DFT results

PBE gives the point defect B_{C} (site 2 of 2) in Si₂CGe (P3m1) (with 25% boron) an a of 3.474 angstrom, a unit-cell parameter c of 12.00 angstrom, an average distance from the dopant site to its 4 nearest neighbors of 2.047 angstrom and a ΔV/V (per-atom volumes) of 1.073 %. PBEsol gives the (110) face of lanthanum monoxide (LaO) (Fm-3m) (9.0 Å thick layer) a specific surface energy of 1.49 J/m². RPBE predicts that C15b ZrNi₅ has a max. atomic spin moment ms of 0.290 Bohr magnetons. r²SCAN gives PdTeSe (P2₁3) a cell volume per atom of 22.6 A^3/atom. LDA predicts that GaAl (C2/m) has a computed electronic band gap of 0.00 eV. LDA predicts that the point defect Ir_{Co} (next to 2 Co, 5 Cu and 5 Ni) in CoNiCu₂ (Cm) (1/6 substitution) has a D(E) averaged from about 0.4 eV below to about 0.4 eV above EF of 1.052 states/eV per atom, a spin polarisation near the Fermi level of -53.02 % and a max. atomic spin moment ms of 1.654 Bohr magnetons. PBE gives zinc-blende cadmium selenide (110) (F-43m) (13.2 Å thick layer) a specific surface energy of 0.27 J/m². PBE predicts that the point defect Vac_{Sc}× in ScZnInO₄ (R3m) (28 atoms per supercell, pure elements as reference) (remark: doubtful: it includes the strain energy of another functional's geometry) has a defect formation energy of 12.03 eV. WC predicts that InGaAlP₃ (P3m1) (remark: doubtful: it includes the strain energy of another functional's geometry) has a ΔHf of -0.38 eV atom⁻¹. r²SCAN gives the point defect Ag_{Mg} (site 1 of 4) in ordered Mg₀.₈₇₅Zn₀.₁₂₅S (Cmmm) (1/21 substitution) a computed largest energy gap near the Fermi level of 1.778 eV and a computed energy gap between occupied and unoccupied states of 0.128 eV. When CdGa2Te4 (I-4) is measured, a = 6.081 Å (thiogallate type). PBE predicts that defect chalcopyrite cadmium gallium telluride (I-4) has an a of 6.252 angstrom and a unit-cell parameter c of 12.00 angstrom. vdW-DF gives a sheet of vanadium diselenide (VSe₂) (P-3m1) (layer number N = 1) a net magnetic moment μ of 0.20 μB per atom. As measured, the (001) surface of Mo (Im-3m) has a work function of 4.4 eV (single crystal, (001) face). RPBE predicts that body-centered cubic molybdenum (001) (6.3 Å thick layer) has an E_vac − EF of 3.71 eV. MACE-MPA-0 (machine-learned potential) gives MgZn₂O₃ (Cm) a ΔHf of -1.97 eV atom⁻¹. MS2 gives a sheet of Ga3Te2Se (C2/m) (1 layer) an EA of 3.61 eV. r²SCAN gives Ga₂AlSb₃ (100) (I-4m2) (8.8 Å thick layer) an E_vac − E_VBM of 4.88 eV. PBE+D3(BJ) gives ordered NaBr₀.₅Cl₀.₅ (110) (P4/mmm) (14.4 Å thick layer) (remark: doubtful: it includes the strain energy of another functional's geometry) a specific surface energy of 0.27 J/m². PBEsol predicts that ordered Sn₀.₅Ge₀.₅O₂ (100) (Cmmm) (9.7 Å thick layer) has a mean NN distance of 1.910 angstrom, a separation of the film's two opposite outermost atomic planes of 9.162 angstrom and a separation of the closest pair of atoms of 1.805 angstrom. PET-OMat-S (machine-learned potential) gives tetragonal tungsten disilicide (110) (I4/mmm) (13.6 Å thick layer) a specific surface energy of 2.02 J/m². PBE+D3 gives CuPt-ordered In₀.₅Ga₀.₅Sb (11-20) (6.8 Å thick layer) an EA of 4.44 eV. PET-OMAD-S (machine-learned potential) gives IrPtGeSi (110) (Pmc2₁) (9.3 Å thick layer) a specific surface energy of 1.44 J/m². PET-OMat-S (machine-learned potential) gives CaHfNP (R3m) a K0 of 112 GPa. PBEsol predicts that ordered In₀.₅GaAl₀.₅O₃ (R3) has a computed largest energy gap near the Fermi level of 2.610 eV and a computed energy gap between occupied and unoccupied states of 2.610 eV. MACE-MPA-0 (machine-learned potential) gives the point defect Zn_{Ge}× (site 1 of 2) in ordered Mg₀.₅Zn₀.₅GeO₃ (R3) (40 atoms per supercell, pure elements as reference) a defect formation energy of 3.58 eV.